DFT results

| Crystal | Space group | Method | V/N [A^3/atom] |
|---|---|---|---|
| NaBaZrBiO6 | P42/mmc, #131 | r2SCAN meta-GGA | 14.5 |